Computed values

Crystal; Space group; Case; Method; Result
Rb2N2F; C2/m; on the lattice of K2N2F; PBEsol; density of states within about 0.2 eV of the Fermi level 0.400 states/eV per atom
Mg2La2Sb2N; I4/mmm; -; r2SCAN-L; density of states within about 0.2 eV of the Fermi level 0.352 states/eV per atom
W5Ta4Ti; P4/mmm; -; LDA (VWN); density of states within about 0.2 eV of the Fermi level 0.910 states/eV per atom
In5IrFe4; P4/mmm; -; r2SCAN; "density of states within about 0.2 eV of the Fermi level 0.776 states/eV per atom; spin polarisation near the Fermi level -68.39 %; largest spin moment on one atom 2.537 μB"
V3Fe; Pm-3n; -; HISS; "density of states within about 0.2 eV of the Fermi level 0.532 states/eV per atom; elastic constant C11 471.4 GPa; elastic constant C12 168.2 GPa; elastic constant C44 -3.41 GPa"
CeOF (cerium oxyfluoride); P4/nmm; -; PBEsol+SOC; "density of states within about 0.2 eV of the Fermi level 1.874 states/eV per atom; largest spin moment on one atom 0.743 μB; largest orbital moment on one atom, in size 0.674 μB"
MoSnPtS6; P3m1; -; MS-PBEl; density of states within about 0.2 eV of the Fermi level 0.171 states/eV per atom
VSn2S4Te2; Cm; -; MS1; density of states within about 0.2 eV of the Fermi level 0.295 states/eV per atom